{"compound": "nickeline (NiAs)", "space_group": "#194", "system": "-3% biaxial strain in the (0001) plane", "method": "r2SCAN", "electronic density of states near the Fermi level (within about 0.2 eV) [states/eV per atom]": 0.451}
{"compound": "tetragonal MoVN2", "space_group": "#123", "system": "at 20 GPa", "method": "PBE", "remark": "doubtful", "electronic density of states near the Fermi level (within about 0.2 eV) [states/eV per atom]": 0.692}
{"compound": "trigonal HgCdOSe", "space_group": "#156", "system": "on the lattice of HgZnOSe", "method": "PBEsol", "electronic density of states near the Fermi level (within about 0.2 eV) [states/eV per atom]": 0.268, "mean Fermi speed [10⁵ m/s]": 2.696}
{"compound": "alpha-SnO", "space_group": "P4/nmm", "system": "+0.8% biaxial strain in the (100) plane", "method": "LDA", "electronic density of states near the Fermi level (within about 0.2 eV) [states/eV per atom]": 0.050, "energy relative to the unstrained structure [meV atom⁻¹]": 0.248, "half-trace of the in-plane stress tensor (compression negative) [GPa]": 0.325}
{"compound": "monoclinic Zr2TiPdSi4", "space_group": "#6", "system": "-1.2% biaxial strain in the (010) plane", "method": "PBEsol", "electronic density of states near the Fermi level (within about 0.2 eV) [states/eV per atom]": 0.598, "energy relative to the unstrained structure [meV atom⁻¹]": 3.330, "half-trace of the in-plane stress tensor (compression negative) [GPa]": -2.666}
{"compound": "Ni5Ga3", "space_group": "Cmmm", "method": "WC", "electronic density of states near the Fermi level (within about 0.2 eV) [states/eV per atom]": 0.499}
{"compound": "fcc Ni", "method": "LDA", "electronic density of states near the Fermi level (within about 0.2 eV) [states/eV per atom]": 1.633, "mean Fermi speed [10⁵ m/s]": 2.890, "spin polarization near the Fermi level [%]": -79.13, "G_H [GPa]": 114.5, "E_VRH [GPa]": 298.9, "c11 [GPa]": 348.8, "lab value": "shear modulus = 80 GPa, Young's modulus = 210 GPa (approximate), C11 = 250 GPa (298 K)"}
{"compound": "trigonal Ge2InSbTe5", "space_group": "#156", "system": "+1.6% uniaxial strain along [1-100]", "method": "r2SCAN", "electronic density of states near the Fermi level (within about 0.2 eV) [states/eV per atom]": 0.266}
{"compound": "rhombohedral Ti4C3", "space_group": "#160", "system": "+2% uniaxial strain along [0001]", "method": "r2SCAN", "electronic density of states near the Fermi level (within about 0.2 eV) [states/eV per atom]": 0.409}
{"compound": "RuNiGaAl", "space_group": "P4mm", "system": "-2% biaxial strain in the (001) plane", "method": "LDA", "electronic density of states near the Fermi level (within about 0.2 eV) [states/eV per atom]": 0.348, "mean Fermi speed [10⁵ m/s]": 5.434, "energy relative to the unstrained structure [meV atom⁻¹]": 10.79, "half-trace of the in-plane stress tensor (compression negative) [GPa]": -6.865}
{"compound": "CsKCa2As2", "space_group": "Pmmm", "system": "on the lattice of CsKCa2P2", "method": "LDA", "electronic density of states near the Fermi level (within about 0.2 eV) [states/eV per atom]": 0.308}
{"compound": "simple cubic Si", "system": "at 5 GPa", "method": "PBE", "electronic density of states near the Fermi level (within about 0.2 eV) [states/eV per atom]": 0.415, "mean Fermi speed [10⁵ m/s]": 13.20}
{"compound": "AuTlSe2", "space_group": "I-4m2", "system": "+1% biaxial strain in the (001) plane", "method": "optB88-vdW", "electronic density of states near the Fermi level (within about 0.2 eV) [states/eV per atom]": 0.837, "mean Fermi speed [10⁵ m/s]": 3.607, "energy relative to the unstrained structure [meV atom⁻¹]": 0.292, "half-trace of the in-plane stress tensor (compression negative) [GPa]": 0.150}
{"compound": "tetragonal ZrNb2N3", "space_group": "#139", "method": "MS2", "electronic density of states near the Fermi level (within about 0.2 eV) [states/eV per atom]": 0.393}
{"compound": "hexagonal NaRu3Si2", "space_group": "#191", "method": "PBEsol", "electronic density of states near the Fermi level (within about 0.2 eV) [states/eV per atom]": 1.014, "spin polarization near the Fermi level [%]": -3.23, "maximum local spin moment [Bohr magnetons]": 0.467}
{"compound": "orthorhombic Ag3In5", "space_group": "#38", "method": "PBEsol", "remark": "doubtful", "electronic density of states near the Fermi level (within about 0.2 eV) [states/eV per atom]": 0.296}
{"compound": "trigonal Cu2CdSnO4", "space_group": "#164", "system": "at 16 GPa", "method": "r2SCAN", "electronic density of states near the Fermi level (within about 0.2 eV) [states/eV per atom]": 0.285, "spin polarization near the Fermi level [%]": -63.86, "maximum local spin moment [Bohr magnetons]": 0.187}
{"compound": "1T-TaS2", "space_group": "#164", "system": "+1% uniaxial strain along [1-100]", "method": "LDA", "electronic density of states near the Fermi level (within about 0.2 eV) [states/eV per atom]": 0.487, "mean Fermi speed [10⁵ m/s]": 5.414, "energy relative to the unstrained structure [meV atom⁻¹]": 1.107, "uniaxial stress (+ tensile, − compressive) [GPa]": 1.753}
{"compound": "Co2Pt2SiGe", "space_group": "P-6m2", "system": "at 4 GPa", "method": "r2SCAN", "electronic density of states near the Fermi level (within about 0.2 eV) [states/eV per atom]": 0.573}
{"compound": "Sr2NbTiO6", "space_group": "P4/mmm", "system": "at 2 GPa", "method": "LAK", "electronic density of states near the Fermi level (within about 0.2 eV) [states/eV per atom]": 0.195}
{"compound": "orthorhombic ordered PdGa0.5Al1.5", "space_group": "#42", "method": "PBE", "electronic density of states near the Fermi level (within about 0.2 eV) [states/eV per atom]": 0.396}
{"compound": "tetragonal La2RuAlO6", "space_group": "#87", "method": "PBEsol", "electronic density of states near the Fermi level (within about 0.2 eV) [states/eV per atom]": 0.432, "spin polarization near the Fermi level [%]": -84.36, "maximum local spin moment [Bohr magnetons]": 0.541}
{"compound": "AlSr2VO6", "space_group": "P4/mmm", "method": "PBE", "electronic density of states near the Fermi level (within about 0.2 eV) [states/eV per atom]": 0.090}
{"compound": "tetragonal Sr2RhO4", "space_group": "#139", "method": "PBEsol", "electronic density of states near the Fermi level (within about 0.2 eV) [states/eV per atom]": 0.484, "spin polarization near the Fermi level [%]": -27.98, "maximum local spin moment [Bohr magnetons]": 0.458}